Task: estimate the r²SCAN+U result for MnCu$_{3}$Cs$_{2}$F$_{12}$ (space group R-3m).
Answer: mean net atomic charge of Cs from Bader analysis 0.95 e, mean net atomic charge of Cu from Bader analysis 1.46 e, mean net atomic charge of Mn from Bader analysis 2.26 e and mean net atomic charge of F from Bader analysis -0.71 e

Q: What does r²SCAN give for MgSc$_{2}$SiC (space group P4/mmm)?
A: The mean net atomic charge of Sc from Bader analysis is 1.62 e, the mean net atomic charge of Mg from Bader analysis is 1.61 e, the mean net atomic charge of Si from Bader analysis is -2.30 e and the mean net atomic charge of C from Bader analysis is -2.54 e.

Task: estimate the r²SCAN result for Al$_{3}$ZnPa$_{2}$ (space group P6$_{3}$/mmc).
Answer: mean net atomic charge of Pa from Bader analysis 0.62 e, mean net atomic charge of Zn from Bader analysis -0.97 e and mean net atomic charge of Al from Bader analysis -0.09 e

Task: estimate the r²SCAN result for AgNaSiF$_{6}$ (space group P312).
Answer: mean net atomic charge of Na from Bader analysis 0.94 e, mean net atomic charge of Ag from Bader analysis 0.80 e, mean net atomic charge of Si from Bader analysis 3.41 e and mean net atomic charge of F from Bader analysis -0.86 e

Task: estimate the r²SCAN+rVV10 result for Ca(HSeO4)2·H2O (space group P21/c).
Answer: mean net atomic charge of Ca from Bader analysis 1.68 e, mean net atomic charge of H from Bader analysis 0.65 e, mean net atomic charge of Se from Bader analysis 2.98 e and mean net atomic charge of O from Bader analysis -1.14 e

Q: What does r²SCAN+rVV10 give for AcH$_{2}$Br (space group P-3m1)?
A: The mean net atomic charge of Ac from Bader analysis is 2.06 e, the mean net atomic charge of H from Bader analysis is -0.67 e and the mean net atomic charge of Br from Bader analysis is -0.71 e.

Q: What does r²SCAN give for Rb2Mg5Pb3 (space group I4/mmm)?
A: The mean net atomic charge of Rb from Bader analysis is 0.70 e, the mean net atomic charge of Mg from Bader analysis is 1.35 e and the mean net atomic charge of Pb from Bader analysis is -2.71 e.

Q: What does r²SCAN give for HfNb2Fe (space group Cmcm)?
A: The mean net atomic charge of Hf from Bader analysis is 1.10 e, the mean net atomic charge of Nb from Bader analysis is 0.17 e and the mean net atomic charge of Fe from Bader analysis is -1.44 e.

Q: What does r²SCAN give for Ir$_{3}$Rh$_{13}$ (space group Amm2)?
A: The mean net atomic charge of Rh from Bader analysis is 0.03 e and the mean net atomic charge of Ir from Bader analysis is -0.11 e.

Task: estimate the r²SCAN result for ZnAuPdNb (space group P4mm).
Answer: mean net atomic charge of Nb from Bader analysis 1.00 e, mean net atomic charge of Pd from Bader analysis -0.71 e, mean net atomic charge of Au from Bader analysis -0.74 e and mean net atomic charge of Zn from Bader analysis 0.46 e

Q: What does r²SCAN+rVV10 give for MgGdKSe$_{3}$ (space group Cmcm)?
A: The mean net atomic charge of K from Bader analysis is 0.83 e, the mean net atomic charge of Gd from Bader analysis is 1.86 e, the mean net atomic charge of Mg from Bader analysis is 1.63 e and the mean net atomic charge of Se from Bader analysis is -1.44 e.

Task: estimate the r²SCAN result for Sc2NiIr5B2 (space group P4/mbm).
Answer: mean net atomic charge of Sc from Bader analysis 1.68 e, mean net atomic charge of Ni from Bader analysis 0.27 e, mean net atomic charge of Ir from Bader analysis -0.75 e and mean net atomic charge of B from Bader analysis 0.08 e

Task: estimate the r²SCAN result for UMg$_{2}$Na$_{2}$S$_{6}$ (space group C2/m).
Answer: mean net atomic charge of Na from Bader analysis 0.87 e, mean net atomic charge of Mg from Bader analysis 1.71 e, mean net atomic charge of U from Bader analysis 2.22 e and mean net atomic charge of S from Bader analysis -1.23 e

Q: What does r²SCAN+U give for CrAlGa$_{2}$O$_{6}$ (space group R3)?
A: The mean net atomic charge of Ga from Bader analysis is 1.99 e, the mean net atomic charge of Al from Bader analysis is 2.59 e, the mean net atomic charge of Cr from Bader analysis is 1.88 e and the mean net atomic charge of O from Bader analysis is -1.41 e.

Task: estimate the r²SCAN result for MgNa$_{4}$Si$_{2}$Se$_{6}$ (space group C2).
Answer: mean net atomic charge of Na from Bader analysis 0.86 e, mean net atomic charge of Mg from Bader analysis 1.68 e, mean net atomic charge of Si from Bader analysis 1.69 e and mean net atomic charge of Se from Bader analysis -1.42 e

Task: estimate the r²SCAN+rVV10 result for VSiTe$_{3}$ (space group P-1).
Answer: mean net atomic charge of V from Bader analysis 1.17 e, mean net atomic charge of Si from Bader analysis 0.67 e and mean net atomic charge of Te from Bader analysis -0.61 e

Q: What does r²SCAN+rVV10 give for CdS (cadmium sulfide) (space group P6$_{3}$mc)?
A: The mean net atomic charge of Cd from Bader analysis is 0.93 e and the mean net atomic charge of S from Bader analysis is -0.93 e.

Q: What does r²SCAN+rVV10 give for LiSr2CeTe4 (space group P2/m)?
A: The mean net atomic charge of Li from Bader analysis is 0.91 e, the mean net atomic charge of Sr from Bader analysis is 1.47 e, the mean net atomic charge of Ce from Bader analysis is 1.72 e and the mean net atomic charge of Te from Bader analysis is -1.39 e.

Task: estimate the r²SCAN result for AgPt$_{4}$B (space group C2/c).
Answer: mean net atomic charge of Pt from Bader analysis -0.20 e, mean net atomic charge of Ag from Bader analysis 0.27 e and mean net atomic charge of B from Bader analysis 0.53 e

Task: estimate the r²SCAN result for Hf$_{4}$C$_{3}$N (space group R-3m).
Answer: mean net atomic charge of Hf from Bader analysis 2.08 e, mean net atomic charge of C from Bader analysis -2.14 e and mean net atomic charge of N from Bader analysis -1.91 e

Task: estimate the r²SCAN result for VNiP (space group Pnma).
Answer: mean net atomic charge of V from Bader analysis 1.17 e, mean net atomic charge of Ni from Bader analysis -0.10 e and mean net atomic charge of P from Bader analysis -1.06 e

Q: What does r²SCAN give for URhKS$_{3}$ (space group Cmcm)?
A: The mean net atomic charge of K from Bader analysis is 0.83 e, the mean net atomic charge of Rh from Bader analysis is 0.03 e, the mean net atomic charge of U from Bader analysis is 1.98 e and the mean net atomic charge of S from Bader analysis is -0.95 e.

Q: What does r²SCAN give for MoNb$_{9}$ (space group P2$_{1}$/m)?
A: The mean net atomic charge of Nb from Bader analysis is 0.08 e and the mean net atomic charge of Mo from Bader analysis is -0.69 e.

Task: estimate the r²SCAN result for Zn$_{2}$CuZr$_{2}$ (space group C2/m).
Answer: mean net atomic charge of Zr from Bader analysis 1.30 e, mean net atomic charge of Cu from Bader analysis -0.80 e and mean net atomic charge of Zn from Bader analysis -0.90 e